bare (110)-oriented molybdenum surface, intact adsorbed SiMe3Cl, at a coverage of 0.89/nm² by r²SCAN on r²SCAN+rVV10 geometries (remark: at best metastable, as a reacted form is lower) => work function after adsorption 3.50 eV
amorphous WO3 slab with a surface OH density of 4.1 per nm², modeling the native oxide on tungsten, HfCl4 adsorbed on a full inhibitor layer of bis(dimethylamino)dimethylsilane (bound by SiMe2(NMe2)2 + 2 H* → SiC4H13N* + C2H7N; 2.0 per nm²), 1.46 nm² surface unit cell by r²SCAN+rVV10 (remark: not checked against measurements; one patch of a glass that a learned potential made; other bonds change too) => molecular adsorption energy, E(surface + molecule) − E(surface) − E(molecule) -1.33 eV
CHC(O)CHCO on the (0001) surface of cobalt by rev-vdW-DF2 => minimum adsorbate–surface C–Co distance 1.93 Å, minimum adsorbate–surface O–Co distance 1.96 Å, max. C-H bond length (adsorbate) 1.12 Å, longest C-C bond length in the adsorbate 1.47 Å, max. C-O bond length (adsorbate) 1.36 Å
CH3N(CH2)CH2C(CH3)(O)O* fragmentation step giving CH3N(CH2)CH2* + CH3C(O)O* on an Cu(111) slab by harmonic transition-state theory on r²SCAN+rVV10//rev-vdW-DF2 (remark: the same calculation in rev-vdW-DF2 missed its lab check on barriers) => log10 of the forward rate constant in s⁻¹ at 200 °C 6.9, log10 of the forward rate constant in s⁻¹ at 300 °C 8.2, log10 of the forward rate constant in s⁻¹ at 400 °C 9.1, log₁₀(k_−1/s⁻¹), reverse step, per site with θ = 1 for each reacting adsorbate, T = 300 °C 2.4
Ar + Ni system (two neutral atoms in free space), lowest state found, referenced to the free atoms by scalar-relativistic MP2 (remark: not checked against measurements) => interaction energy ΔE_int at 0.2 Å 9520.3 eV, interaction energy ΔE_int at 0.25 Å 5932.3 eV, interaction energy ΔE_int at 0.3 Å 3832.5 eV, interaction energy ΔE_int at 0.35 Å 2566.0 eV, interaction energy ΔE_int at 0.4 Å 1789.6 eV, interaction energy ΔE_int at 0.45 Å 1298.2 eV
amorphous HfO2 slab terminated by 6.7 F per nm², reaction F* + SiMe3(NMe2) → NMe2* + SiMe3F (SiMe3(NMe2) = (dimethylamino)trimethylsilane), 1.19 nm² supercell, gas pressure 10 Pa by transition-state theory on rev-vdW-DF2//r²SCAN+rVV10 (remark: this method missed its lab check on sticking probabilities; one patch of a glass that a learned potential made; the slab has a lower form) => log10(r_net / s⁻¹) per site at 150 °C, competing reactions neglected -6.3, log10(r_net / s⁻¹) per site at 250 °C, competing reactions neglected -5.6, log10(r_net / s⁻¹) per site at 350 °C, competing reactions neglected -5.1, log10(r_net / s⁻¹) per site at 450 °C, competing reactions neglected -4.7
dissociation of an isolated Ge(SiCl3)Cl3 molecule into Ge(SiCl3)Cl2 and Cl⁻ upon capture of a free electron by B2GP-PLYP-D3(BJ)//ωB97X-D3(BJ) (remark: not checked against measurements) => thermodynamic energy threshold E_thr at 0 K 0.31 eV
rutile TiO2 supercell (8 formula units) with 1 Zr substituting for Ti, coherent epitaxial (101) film on IrO2 substrate, space group P-1, parent rutile axes by r²SCAN+rVV10 (remark: this method missed its lab check; for one orientation of the dopants; r2SCAN+rVV10 missed a lab check of how strain shifts anatase's soft mode; undoped rutile TiO2 comes out much too soft) => soft-mode frequency along the a axis 50 1/cm, soft-mode wavenumber along b 50 1/cm, soft-mode frequency ω_s in the c direction 50 1/cm, soft-mode share of the a-axis lattice permittivity 0.42, soft-mode share of the b-axis lattice permittivity 0.34, soft-mode fraction of the ionic dielectric tensor component ε_ion,cc 0.22
amorphous InGaZnO4 generated with a cooling rate of 270 K/ps, O atom (bonded to 1 In, 1 Ga and 1 Zn; 3.57 Å from the defect) at an O vacancy (charge +2; the missing O was bonded to 2 In and 1 Ga; nearest metals In at 2.6 Å, In at 2.6 Å, Zn at 2.8 Å, In at 2.9 Å and Ga at 3.1 Å) by HSE06 on r²SCAN geometries (remark: such values missed their lab check; a learned potential made the glass) => ¹⁷O quadrupolar coupling constant C_Q 6.59 MHz
single W adatom on one layer of pseudomorphic Pt on Ru(0001) by DFT (PBEsol) (remark: not checked against measurements; the added element's arrangement is assumed) => lowest hopping diffusion barrier 0.401 eV, E_exch, barrier for swapping with a top-layer atom 1.244 eV
gaseous IrO2I2, name: diiododioxoiridium by CCSD(T)//ωB97X-D3(BJ) (remark: not checked against measurements; a large triples correction) => first vertical ionization energy 8.60 eV
monoclinic ZrO2(010) between TiN(001) electrodes with 5.5 more O per nm², Ti vacancy (in the electrode's outer plane; nearest its centre are Ti at 1.7 Å, O at 2.0 Å and N at 2.2 Å) in a stack by PBEsol on r²SCAN geometries (remark: atoms' shifts narrowly missed their lab check; one small model of the interface; includes a wider rearrangement of the stack; atoms move off their sites) => initial-state contribution to the defect-induced O 1s binding-energy shift of an atom 3.3 Å from the defect's center 0.05 eV, initial-state contribution to the defect-induced Zr 3d binding-energy shift of an atom 3.4 Å from the defect's center 0.07 eV, initial-state contribution to the defect-induced O 1s binding-energy shift of an atom 3.5 Å from the defect's center 0.07 eV
gaseous AgCl(PH3), name: chloro(phosphine)silver by ωB97M-V//ωB97X-D3(BJ) => energy change on structural relaxation of the cation after vertical ionization -0.10 eV, negative-ion energy change on relaxing from the neutral's geometry -0.12 eV
amorphous In-Ga-Zn oxide (In:Ga:Zn = 1:1:2), O atom (bonded to 2 In and 1 Ga; 3.25 Å from the defect) at an O vacancy holding one H (charge +1; as H on metal; the missing O was bonded to 1 In, 1 Ga and 2 Zn; nearest metals In at 2.0 Å, Zn at 2.3 Å, Zn at 2.4 Å, Ga at 2.7 Å and Zn at 3.5 Å) by LAK on r²SCAN geometries (remark: such values missed their lab check; a learned potential made the glass; includes a lasting rearrangement of the glass) => ¹⁷O quadrupolar coupling constant C_Q -3.69 MHz
O_i in a-In-Ga-Zn-O (In:Ga:Zn = 2:1:1), site geometry at q = 0: peroxide, O(1)–Ga 2.01 Å, O(1)–In 2.18 Å, O(2)–In 2.20, 2.21, 2.60 Å by HSE06 hybrid DFT (remark: a learned potential made the glass; not checked against measurements, and a related check on crystals missed; a single hole may be bound too weakly; one site in one model) => (0/-) charge transition level below the CBM 0.36 eV, (-/2-) charge transition level below the CBM 0.87 eV, (0/-) charge transition level above the VBM 2.10 eV, (-/2-) charge transition level above the VBM 1.59 eV
Si (elemental silicon), Os(i) defect, global-minimum configuration found for each charge state by HSE06 hybrid DFT => ΔE_f (q = 0) at a hydrostatic volume change ΔV/V_0 = -1.5% 13 meV, ΔE_f (q = 0) at a hydrostatic volume change ΔV/V_0 = +1.5% -11 meV, strain-induced change in formation energy of the defect in charge state 0, most favourable orientation, (001) biaxial strain of -2% 8 meV, strain-induced change in formation energy of the defect in charge state 0, most favourable orientation, (001) biaxial strain of +2% -30 meV, change in defect formation energy at -1% strain under uniaxial stress along [110] for charge state 0, most favorable orientation 3 meV, change in defect formation energy at +1% strain under uniaxial stress along [110] for charge state 0, most favorable orientation -7 meV
a-TiO2 slab with 4.1 surface OH per nm², reaction MoCl5 → MoCl4* + Cl* at a full inhibitor layer of butylphosphonic acid (bound by BuPO3H2 + OH* → PC4H10O3* + H2O; 3.4 per nm²), 1.46 nm² surface unit cell by r²SCAN+rVV10 (remark: not checked against measurements; a higher saddle may lie on the way; an unconfirmed saddle; one patch of a glass that a learned potential made) => transition-state energy relative to the separated reactants 0.60 eV, activation energy from the adsorbed state 1.34 eV, inhibitor-induced shift in transition-state energy (inhibited minus uninhibited surface, each at its best site) 2.01 eV
Mo2N(001) slab (β phase, Mo/N termination) with CH3C(CH2)CH3 adsorbed by detailed balance with unit sticking on r²SCAN+rVV10//rev-vdW-DF2 (remark: the same calculation in rev-vdW-DF2 missed its lab check on binding energies) => log10 of the rate constant for desorption in s⁻¹ at 200 °C -0.2, log10 of the rate constant for desorption in s⁻¹ at 300 °C 2.9, log10 of the rate constant for desorption in s⁻¹ at 400 °C 5.0
gaseous MoH(CO)4⁺, singlet, cation of: tetracarbonylhydridomolybdenum by ωB97X-D3(BJ) => largest angle subtended at Mo by C and H 113 degrees
gaseous SnCl3(NHMe)⁻, doublet, anion of: trichloro(methylamido)tin by ωB97X-D3(BJ) => largest angle subtended at Sn by Cl and N 102 degrees
the reaction HCl* + O* → OH* + Cl* on Al-terminated γ-TiAl(110) by harmonic transition-state theory on rev-vdW-DF2 (remark: this method missed its lab check on barriers; a lower minimum than the products' lies just after the saddle) => log₁₀(k_−1/s⁻¹), reverse step, per site with θ = 1 for each reacting adsorbate, T = 300 °C 10.5
gaseous Zn(allyl), name: (allyl)zinc by binary-encounter-Bethe (BEB) theory on Hartree-Fock orbitals with an ωB97M-V threshold (remark: not checked against measurements) => maximum total electron-impact ionization cross section 11.0 Å², electron impact energy at maximum σ_ion 70 eV
gas-phase ion-pair formation e⁻ + InMe(AsH3) → InMe⁻ + AsH3⁺ + e⁻ by PBE0-D3(BJ)//ωB97X-D3(BJ) (remark: not checked against measurements) => thermodynamic energy threshold E_thr at 0 K 9.62 eV
bare NiSi(010), in the setting Pnma, whose b is the shortest axis, Se atom (bonded to Si and 2 Ni of the surface) of reacted H2Se (split into Se (on Ni and Si) and 2 × H (on Si)), coverage 0.89 per nm² by r²SCAN on r²SCAN+rVV10 geometries (remark: the thin slab distorts; the surface is metastable, as it has a lower form; other products may be lower) => ground-state partial charge on Se from Bader analysis -0.64 e, Bader charge on Se in the core-hole state, including the charge of the hole -0.53 e, Bader electron gain ΔN of the adsorbate in response to core ionization (overestimates the transferred charge) 0.90